First-principles data

Q: What does PBEsol on HSE06 geometries give for Mg on Zr's site next to Ta on Zr's site in monoclinic ZrO2 [P21/c] (charge -2, spin 1/2, about C1 symmetry, nucleus: Mg with 6 O at 2.04 to 2.28 Å, part of the defect, 3.17 Å from the atom with the most spin) (remark: the isotropic part lacks core polarization)?
A: The isotropic part of the ²⁵Mg hyperfine tensor is -0.62 MHz and the axial component b of the ²⁵Mg hyperfine tensor (A∥ = A_iso + 2b) is -0.10 MHz.

Task: estimate the r2SCAN on HSE06 geometries result for W on the In site next to Mg on the Zn site in InGaZnO₄ [P2/m] (Ga and Zn ordered in rows, charge +2, spin 1/2, on the In site with 6 O at a mean 2.19 Å, about C1 symmetry, nucleus: Mg with 5 O at 1.95 to 2.18 Å, part of the defect, 3.6 Å from the atom with the most spin) (remark: sensitive to the k-mesh; the isotropic part lacks core polarization).
Answer: isotropic part of the ²⁵Mg hyperfine tensor -0.18 MHz and axial component b of the ²⁵Mg hyperfine tensor (A∥ = A_iso + 2b) -0.10 MHz

Task: estimate the PBEsol on HSE06 geometries result for Pt on Mg's site in MgO [Fm-3m] (charge -1, spin 1/2, about D4h symmetry, nucleus: Mg with 6 O at 1.89 to 2.14 Å, 4.34 Å from the atom with the most spin, mean of 2 alike) (remark: the isotropic part lacks core polarization).
Answer: isotropic part of the ²⁵Mg hyperfine tensor 1.28 MHz and axial component b of the ²⁵Mg hyperfine tensor (A∥ = A_iso + 2b) 0.00 MHz

Q: What does hybrid DFT (HSE06) give for Si on the Al site next to Mg on the Al site in theta-Al₂O₃ [C2/m] (charge +1, spin 1/2, on the Al site with 4 O at a mean 1.77 Å and the Al site with 6 O at a mean 1.93 Å, about C1 symmetry, nucleus: Mg with 6 O at 1.98 to 2.12 Å, part of the defect, 2.12 Å from the atom with the most spin) (remark: HSE06, which gave the structure, may spread the hole too far; the isotropic part lacks core polarization)?
A: The isotropic part of the ²⁵Mg hyperfine tensor is 1.61 MHz and the axial component b of the ²⁵Mg hyperfine tensor (A∥ = A_iso + 2b) is -0.25 MHz.

Task: estimate the DD-PBE0 on HSE06 geometries result for interstitial F next to Mg on the In site in bixbyite In₂O₃ (charge -1, spin 1/2, on the In site with 6 O at a mean 2.18 Å, about C1 symmetry, nucleus: Mg with 6 O at 2.01 to 2.20 Å, part of the defect, 2.01 Å from the atom with the most spin) (remark: a lower, rearranged state exists; the isotropic part lacks core polarization).
Answer: isotropic part of the ²⁵Mg hyperfine tensor 3.29 MHz and axial component b of the ²⁵Mg hyperfine tensor (A∥ = A_iso + 2b) -0.36 MHz

Q: What does DD-PBE0 on HSE06 geometries give for Mg at a substitutional site next to Be at a substitutional site in C [Fd-3m] (charge 0, spin 1, about C3v symmetry, nucleus: Mg with 1 Be at 1.90 Å and 6 C at 2.00 to 2.18 Å, part of the defect, 2.0 Å from the atom with the most spin) (remark: the isotropic part lacks core polarization)?
A: The isotropic part of the ²⁵Mg hyperfine tensor is 10.9 MHz and the axial component b of the ²⁵Mg hyperfine tensor (A∥ = A_iso + 2b) is 1.52 MHz.